First-principles data

| compound | space group | theory | remark | result |
|---|---|---|---|---|
| CsAgS | P-6m2 | r2SCAN | without LO-TO splitting | top optical phonon 187 cm-1 |
| Ti2InSb3 | P-4m2 | LAK | - | volume 23 Å³/atom |
| YRu2AsSi | I4mm | r2SCAN | - | density 7.748 g/cm³; mean distance to the nearest neighbour 2.533 Å; lattice constant a 4.160 Å; lattice constant c 9.760 Å; mean distance from the As site to its 5 nearest neighbours 2.448 Å |
| MnAl5 | P-62m | r2SCAN | - | volume 14 Å³/atom |